Relaxed structures from a DFT study of these cases:
- Al on In's site with added F near the interface of amorphous HfO2 on amorphous In2O3
- Al on In's site near the interface of amorphous HfO2 on amorphous In2O3

They can include metastable forms and reference structures, such as a clean host or a free molecule. Learned potentials proposed many of the starting structures, and made any amorphous part.

A periodic cell (Hf40In52O158), relaxed in r2SCAN:
250
Lattice="11 0 0 0 11 0 0 0 26.2338" pbc="T T T"
O 7.829 3.729 0.011
O 10.901 9.504 0.036
O 9.554 7.113 0.208
Hf 7.727 8.207 0.182
O 5.933 9.489 0.206
Hf 5.663 5.444 0.337
O 0.085 4.61 0.418
In 1.9 5.746 0.539
In 9.9 0.281 0.618
O 1.125 0.799 0.612
O 4.005 6.471 0.607
O 7.782 0.911 0.787
O 2.774 3.688 1.024
O 2.904 9.61 1.186
In 5.773 0.324 1.404
In 0.819 2.946 1.465
O 3.812 1.249 1.624
In 4.496 8.293 1.575
O 6.59 7.24 1.737
O 8.713 9.295 1.669
O 9.954 2.018 1.914
In 10.725 8.285 1.924
In 7.946 2.858 2.083
O 5.654 4.543 2.112
O 1.505 7.187 2.13
In 2.179 0.104 2.497
O 6.144 1.938 2.723
In 4.239 3.021 2.725
O 1.045 4.688 2.973
O 8.291 4.709 3.05
O 5.58 9.928 3.067
O 0.251 10.113 3.079
O 1.41 1.901 3.318
In 7.476 8.989 3.288
In 6.499 5.867 3.501
O 4.323 7.334 3.509
In 10.182 5.271 3.681
In 2.397 6.34 3.815
O 9.991 7.395 3.772
In 10.326 1.392 3.913
O 8.292 1.955 4.144
O 3.557 4.407 4.212
O 2.708 10.437 4.506
In 6.379 0.832 4.62
O 7.124 7.492 4.624
O 4.368 1.875 4.67
In 1.64 3.514 4.713
O 10.491 3.36 4.831
O 7.947 10.342 4.789
In 4.275 8.907 4.942
In 0.835 9.485 5.039
O 2.283 7.939 5.347
O 6.444 4.827 5.409
In 8.318 3.473 5.599
O 1.329 5.494 5.62
O 10.769 0.39 5.664
O 9.244 5.398 5.748
In 8.943 7.425 5.707
In 4.851 3.509 5.871
In 3.266 0.718 6.142
O 5.122 10.546 6.078
O 6.724 2.22 6.324
O 1.932 2.455 6.497
O 10.36 8.806 6.464
In 9.03 10.515 6.543
O 4.664 7.767 6.771
In 10.822 4.787 7.028
In 6.034 6.103 7.111
In 2.654 6.605 7.057
O 4.183 4.99 7.226
O 7.554 7.624 7.336
O 9.71 2.939 7.399
In 0.369 1.456 7.527
O 1.862 10.754 7.536
O 4.298 2.107 7.586
O 7.407 10.474 7.813
In 6.068 1.096 7.994
In 5.856 9.005 8.054
O 1.613 4.902 8.191
O 10.255 6.425 8.242
O 7.4 4.803 8.447
O 10.098 10.992 8.371
In 2.996 3.446 8.532
In 0.304 9.08 8.567
O 1.783 7.604 8.671
O 4.653 10.648 8.987
In 8.436 6.859 9.078
O 5.765 6.822 9.21
In 8.661 3.232 9.257
O 1.514 2.055 9.384
In 2.606 0.192 9.495
O 7.374 1.555 9.583
O 9.519 8.705 9.706
In 0.739 5.952 9.757
O 10.355 4.23 9.871
In 8.542 10.67 9.875
In 6.027 4.727 10.065
O 6.685 9.329 10.082
O 4.127 4.004 10.174
O 1.234 9.903 10.38
In 5.359 10.7 11.049
O 9.679 1.382 11.129
In 0.301 2.899 11.117
O 7.676 3.862 11.138
O 8.057 6.782 11.148
In 5.99 7.59 11.155
O 3.533 0.626 11.317
O 1.601 4.709 11.444
O 0.394 7.134 11.442
In 9.555 8.182 11.834
O 5.717 5.68 11.916
In 1.811 8.659 11.919
In 3.608 5.185 11.951
O 3.467 7.332 12.001
O 8.631 10.063 12.068
In 7.908 2.129 12.257
O 6.435 0.718 12.437
O 5.484 9.055 12.553
O 1.033 1.77 12.788
In 8.085 5.243 12.822
In 10.362 0.179 12.884
In 3.197 1.902 12.86
O 10.032 3.937 12.852
In 0.281 5.613 13.013
O 4.343 3.524 13.085
O 0.031 9.234 13.219
O 9.494 6.836 13.472
O 2.921 9.383 13.541
In 7.057 10.016 13.609
O 9.208 1.612 13.941
O 7.103 3.29 13.941
O 3.971 5.868 14.119
Hf 4.211 7.926 14.052
O 1.388 4.196 14.286
O 6.907 5.753 14.471
O 3.728 1.039 14.636
Hf 0.034 2.77 14.579
Hf 5.342 4.285 14.708
O 0.83 6.686 14.74
O 8.585 9.235 14.863
In 2.159 10.649 14.946
O 5.945 8.305 14.95
O 6.892 0.416 15.235
O 0.428 0.736 15.159
Hf 10.381 8.132 15.166
Hf 2.404 5.586 15.521
Hf 7.916 2.314 15.585
O 9.55 3.76 15.596
O 1.084 9.064 15.766
O 3.511 3.886 15.899
O 3.269 7.444 15.941
Hf 7.022 7.013 16.114
O 5.876 2.778 16.188
O 9.139 6.664 16.214
Hf 4.899 0.75 16.306
O 3.722 10.061 16.428
O 5.605 5.561 16.547
O 9.165 1.008 16.629
O 0.813 2.696 16.598
Hf 8.141 10.242 16.634
O 9.904 9.234 17.023
Hf 9.297 4.914 17.256
Hf 2.362 8.695 17.271
Hf 0.084 0.996 17.406
O 7.958 3.397 17.446
O 1.841 5.263 17.412
O 7.117 8.627 17.381
O 6.341 0.126 17.615
Hf 2.545 3.255 17.646
O 3.588 1.396 17.674
Hf 6.179 4.235 17.906
O 1.334 10.477 17.994
O 7.567 5.832 18.139
O 0.788 7.58 18.119
O 4.351 3.718 18.5
O 10.58 4.639 18.736
O 1.412 1.805 18.941
O 8.51 10.29 18.874
O 9.996 1.699 19.046
Hf 10.247 8.762 18.988
Hf 6.508 9.805 19.104
O 3.113 9.069 19.2
Hf 2.826 0.253 19.338
Hf 1.227 5.954 19.347
O 5.808 7.992 19.486
O 2.06 4.007 19.633
O 3.219 6.237 19.708
O 9.042 7.411 19.785
O 4.849 10.827 19.813
O 6.139 4.639 19.995
Hf 0.168 3.089 20.124
Hf 7.148 6.535 20.155
Hf 8.889 0.693 20.439
O 10.575 10.151 20.396
Hf 4.048 3.973 20.468
Hf 4.023 7.76 20.546
O 3.652 1.911 20.636
O 7.176 1.942 20.576
O 0.477 7.648 20.609
O 7.093 10.415 21.061
O 0.251 5.084 21.172
O 8.421 5.273 21.247
O 2.05 10.86 21.241
Hf 5.463 1.03 21.297
O 9.54 2.628 21.345
O 5.484 6.675 21.519
Hf 7.44 3.618 21.821
Hf 9.868 6.687 21.839
Hf 0.893 9.265 21.825
O 1.073 2.627 21.982
O 5.311 3.077 22.035
O 3.124 4.838 22.038
O 7.817 7.696 21.955
O 2.791 8.178 22.072
O 9.234 0.271 22.384
O 10.029 8.661 22.662
O 4.414 0.234 22.768
Hf 2.453 1.196 22.844
Hf 8.016 9.677 22.903
Hf 1.268 4.576 23.03
O 6.489 4.844 23.245
O 0.644 6.596 23.217
Hf 10.197 1.917 23.28
Hf 6.519 6.865 23.357
O 8.108 2.764 23.479
Hf 4.439 4.47 23.608
O 6.124 8.881 23.564
O 0.759 0.679 23.679
O 6.973 0.226 23.88
O 3.004 2.895 23.858
O 9.201 6.372 23.854
O 1.197 9.132 23.871
O 10.679 3.8 23.992
O 4.578 6.492 23.961
Hf 2.675 7.386 24.016
O 2.475 5.313 24.544
Hf 5.087 10.378 24.537
Hf 10.506 7.952 24.678
O 8.616 9.043 24.797
O 3.101 0.435 24.863
O 3.603 8.954 24.906
O 9.443 1.308 25.086
Hf 7.463 1.816 25.151
In 9.422 4.919 25.44
O 6.891 6.62 25.433
O 4.98 3.929 25.494
O 5.477 1.205 25.649
O 1.363 7.492 25.641
Hf 1.88 10.02 25.685
In 3.559 2.246 25.897
